[DFT (r2SCAN)] hexagonal niobium nitride (space group P-6m2, no. 187), interstitial Fe diffusion: Bader charge on Fe in the most stable configuration = -0.16 e, magnetic moment of the iron atom in the minimum-energy configuration = 0.67 μ_B, ΔV_rel (ground state) = 14.2 Å3, closest Fe-N contact in the lowest-energy structure = 1.80 Å, closest Fe-Nb contact in the lowest-energy structure = 2.31 Å
[r²SCAN on r²SCAN+rVV10 geometries] OH-terminated α-cristobalite SiO2(101) bearing 4.9 single Si–OH groups per square nanometer, Fe atom (in FeHO; bonded to O, and to 2 O of the surface) of the adsorbed product of the step O-Fe(C5H5)* + H2O → O-Fe(OH)* + CpH (earlier: FeCp2 binds at O-H and loses Cp as CpH), coverage 0.61 × 10¹⁴ cm⁻² (remark: the product may have lower forms; less sure, as electrons probably drifted into a level that the hole pulls down): atoms-in-molecules (AIM) charge on Fe with the core vacancy present and its charge counted = 1.56 e, site-resolved Fe spin moment after core-hole creation = 2.87 μ_B, ΔN_Bader of the adsorbate (core-hole state minus ground state, overestimates charge transfer) = 0.55
[DFT (r2SCAN)] orthorhombic rhodium silicide (space group Pnma, no. 62), Fe replacing Si: q_Bader(Fe) = 0.72 e, Fe site moment, m(Fe) = 3.46 μ_B, Ω_rel = 2.3 Å3, shortest Fe-Rh interatomic distance = 2.48 Å, shortest Fe-Si interatomic distance = 2.65 Å
[DFT (r2SCAN)] iron interstitial in hydrogenated SiCN glass, 39 at.% hydrogen, charge state +2, averaged over the lowest-energy site in each cell (remark: the glass is a bond-switching model): QTAIM charge of Fe = 1.20 e, total spin moment of the cell = 4 μ_B
[DFT (r2SCAN)] orthorhombic dinickel silicide (space group Pnma, no. 62), Fe replacing Si: q_Bader(Fe) = 0.53 e, Fe site moment, m(Fe) = 3.09 μ_B, Ω_rel = 1.4 Å3, shortest Fe-Ni interatomic distance = 2.36 Å, shortest Fe-Si interatomic distance = 2.94 Å
[DFT (r2SCAN)] Ta5N6 (space group P63/mcm), Fe on Ta's site, the lowest of the inequivalent sites: q_Bader(Fe) = 1.25 e, Fe site moment, m(Fe) = 3.26 μ_B, Ω_rel = -1.3 Å3, shortest Fe-N interatomic distance = 2.09 Å, shortest Fe-Ta interatomic distance = 2.69 Å
[DFT (r2SCAN)] MoSi2 (space group I4/mmm), Fe migration by the interstitial mechanism: Bader charge on Fe in the most stable configuration = -1.89 e, magnetic moment of the iron atom in the minimum-energy configuration = 1.37 μ_B, ΔV_rel (ground state) = 18.6 Å3, closest Fe-Si contact in the lowest-energy structure = 2.07 Å, closest Fe-Mo contact in the lowest-energy structure = 2.59 Å
[DFT (r2SCAN)] an extra Fe atom in fluorosilicate glass (SiOF) with 7% F, charge +1, mean over cells' lowest sites (remark: the glass is a bond-switching model): QTAIM charge of Fe = 0.84 e, total spin moment of the cell = 3 μ_B